First-principles data

At the PET-OMat-S (machine-learned potential) level, a neutral V_Au center in tetragonal Au2RuY3 [P4/mmm, tetragonal] (24 atoms per supercell, pure elements as reference) shows a formation energy of 1.97 eV.